With r2SCAN, we obtain for a neutral vacancy on the hydrogen sublattice (site 1 of 3) in Ba2 Co1 H6 O6 (#14) (30-atom supercell, referenced to the pure elements) (remark: doubtful: it includes the strain energy of another functional's geometry) a defect formation energy of 1.4 eV.

With PET-OMat-S (machine-learned potential), we obtain for a neutral vacancy on the hafnium sublattice (site 1 of 2) in hafnium titanium carbide Hf₃TiC₄ (#12) (32-atom supercell, referenced to the pure elements) a defect formation energy of 9.1 eV.

Calculations on a neutral Al vacancy in IrPtAl2 (P4/mmm) (32-atom cell, from the pure elements) with PET-OMat-S (machine-learned potential) yield a defect formation energy of 1.8 eV.

Calculations on neutral interstitial lithium in Cd1 Mg4 Se1 Te4 (#166) (30-atom supercell, referenced to the pure elements) with r2SCAN (remark: doubtful: it includes the strain energy of another functional's geometry) yield a defect formation energy of -0.5 eV.

With SevenNet-l3i5+D3(BJ) (machine-learned potential), we obtain for a neutral vacancy on the fluorine sublattice in matlockite-type BaFCl (24-atom supercell, referenced to the pure elements) a defect formation energy of 5.4 eV.

With PBE, we obtain for a neutral vacancy on the silicon sublattice in Ge1 Si1 Ti2 (#47) (32-atom supercell, referenced to the pure elements) (remark: doubtful: it includes the strain energy of another functional's geometry) a defect formation energy of 1.6 eV.

Calculations on a neutral Al-on-Cu antisite in WMoCuAl5 (P4/mmm) (32-atom cell, from the pure elements) with PBEsol yield a defect formation energy of -0.4 eV.

With PBE, we obtain for a neutral vacancy on the nitrogen sublattice (4-fold site) in Cd1 N2 Si1 (#160) (28-atom supercell, referenced to the pure elements) a defect formation energy of -0.4 eV.

With PBEsol, we obtain for neutral interstitial hydrogen in Ti₂PtAu intermetallic (#123) (32-atom supercell, referenced to the pure elements) a defect formation energy of -0.2 eV.

Calculations on a neutral vacancy on the potassium sublattice (4-fold site) in potassium tantalum oxide K₃TaO₈ (#121) (24-atom supercell, referenced to the pure elements) with LDA (remark: doubtful: it includes the strain energy of another functional's geometry) yield a defect formation energy of 4.4 eV.

With MACE-MPA-0 (machine-learned potential), we obtain for a neutral vacancy on the molybdenum sublattice in tin molybdenum sulfide SnMoS₄ (#187) (referenced to the elemental phases, 24 atoms per supercell, biaxial ε_∥ = +2.4% in (0001)) (remark: doubtful: it includes the strain energy of another functional's geometry) a defect formation energy of 4.4 eV.

Calculations on neutral antisite indium on the aluminum sublattice in indium gallium aluminum oxide In₂GaAlO₆ (#146) (40-atom supercell, referenced to the pure elements) with PBEsol (remark: doubtful) yield a defect formation energy of 4.3 eV.

With PBE, we obtain for a neutral zinc self-interstitial in zinc tin arsenide (#156) (36-atom supercell, referenced to the pure elements) a defect formation energy of 0.8 eV.

Calculations on a neutral Li interstitial in B4AlNSb4 (Cm) (30-atom cell, from the pure elements) with LDA (remark: doubtful: it includes the strain energy of another functional's geometry) yield a defect formation energy of 0.0 eV.

Calculations on neutral antisite strontium on the aluminum sublattice in MgCu2-type SrAl₂ (#227) (48-atom cell, Sr-rich growth conditions) with PBEsol (remark: doubtful) yield a defect formation energy of 1.0 eV.

Calculations on a neutral vacancy on the tin sublattice (next to 4 Ge) in tin germanide SnGe (#164) (32-atom cell, Ge-rich growth conditions) with SCAN (remark: doubtful: it includes the strain energy of another functional's geometry) yield a defect formation energy of 2.7 eV.

With LDA, we obtain for a neutral vacancy on the aluminum sublattice in CuPt-ordered InAlP₂ (28-atom supercell, referenced to the pure elements) (remark: doubtful: it includes the strain energy of another functional's geometry) a defect formation energy of 4.1 eV.

Calculations on neutral antisite germanium on the silicon sublattice (site 1 of 2) in Ge1 N8 Si3 Sn2 (#5) (28-atom supercell, referenced to the pure elements) with PBEsol (remark: doubtful: it includes the strain energy of another functional's geometry) yield a defect formation energy of 2.3 eV.

Calculations on a neutral vacancy on the germanium sublattice (site 6 of 6) in Ge2 Se1 Te1 (#156) (36-atom supercell, referenced to the pure elements) with LDA (remark: doubtful: it includes the strain energy of another functional's geometry) yield a defect formation energy of 1.0 eV.

Calculations on neutral antisite hafnium on the zirconium sublattice in zirconium hafnium titanium oxide Zr₂HfTiO₈ (#71) (36-atom supercell, referenced to the pure elements) with MACE-MPA-0 (machine-learned potential) yield a defect formation energy of -0.7 eV.

With SCAN, we obtain for neutral antisite niobium on the tantalum sublattice in magnesium tantalum niobium oxide MgTaNbO₆ (#102) (36-atom supercell, referenced to the pure elements) (remark: doubtful: it includes the strain energy of another functional's geometry) a defect formation energy of 0.3 eV.

Calculations on a neutral vacancy on the arsenic sublattice (next to 4 In) in As2 Ga1 In3 P2 (#25) (32-atom supercell, referenced to the pure elements) with PBEsol yield a defect formation energy of 2.2 eV.

Calculations on a neutral O vacancy (2-fold site) in grattarolaite (Fe3PO7) (R3m) (33-atom cell, from the pure elements) with PBEsol (remark: not the ground state; doubtful) yield a defect formation energy of 4.0 eV.

Calculations on a neutral C vacancy in Ti3CN2 (P-3m1) (48-atom cell, from the pure elements) with r²SCAN+rVV10 (remark: doubtful: it includes the strain energy of another functional's geometry) yield a defect formation energy of 1.5 eV.

With SevenNet-0 (machine-learned potential), we obtain for a neutral vacancy on the bromine sublattice in rock salt lithium bromide (54-atom cell, Li-rich growth conditions) a defect formation energy of -1.1 eV.

With PBEsol, we obtain for a neutral Al vacancy (site 1 of 5) in Ti3TaAl8 (Cm) (24-atom cell, from the pure elements) a defect formation energy of 1.9 eV.

Calculations on neutral antisite arsenic on the aluminum sublattice in titanium platinum aluminum arsenide Ti₂Pt₂AlAs (#31) (24-atom supercell, referenced to the pure elements) with MACE-MPA-0 (machine-learned potential) yield a defect formation energy of 0.2 eV.

With PBE, we obtain for a neutral Rh vacancy in RhAl2 (P4/mmm) (24-atom cell, Al-rich) a defect formation energy of 0.7 eV.

With LDA, we obtain for neutral antisite copper on the arsenic sublattice in As1 Cu1 Si1 Zr1 (#129) (32-atom supercell, referenced to the pure elements) (remark: doubtful: it includes the strain energy of another functional's geometry) a defect formation energy of 1.9 eV.

With PBE, we obtain for a neutral vacancy on the selenium sublattice (site 1 of 4) in tungsten molybdenum selenide W₃MoSe₈ (#187) (36-atom supercell, referenced to the pure elements) (remark: doubtful: it includes the strain energy of another functional's geometry) a defect formation energy of 2.8 eV.

Calculations on a neutral Ru vacancy in marcasite-type RuP2 (Pnnm) (24-atom cell, P-rich) with PBEsol yield a defect formation energy of 2.4 eV.

With LDA, we obtain for a neutral vacancy on the phosphorus sublattice in Al2 As1 P1 (#160) (in-plane biaxial strain of +1.2%, (0001) orientation (pseudocubic {111}), 28-atom simulation cell, elemental phases as reference) (remark: doubtful: it includes the strain energy of another functional's geometry) a defect formation energy of 4.5 eV.